1. alpha-FePO₄ (P3₁21): PBE (remark: not the ground state) a-axis lattice constant 5.200 Å, lattice parameter c 11.50 Å, mass per unit volume 2.790 g/cm^3, avg. NN distance r_NN 1.602 Å [lab value: a = 5.04 Å (quartz type (C8)), density = 3.02 g/cm³ (α, trigonal)]
2. InGaScAlO₆ (Cm), +1.5% [010] uniaxial strain: PBEsol a-axis lattice constant 11.71 Å, unit cell dimension b 3.148 Å, lattice parameter c 6.450 Å, mass per unit volume 5.145 g/cm^3, avg. NN distance r_NN 1.922 Å, distance from oxygen to the closest atom in its first coordination shell 1.808 Å
3. TlGaAlSb₃ (Imm2): PW91 V/N 33.3 Å³/atom
4. Pb₂TiSnO₆ (P4mm), (110) biaxial strain, ε = +3.6%: revTPSS computed direct gap E_g,dir 2.227 eV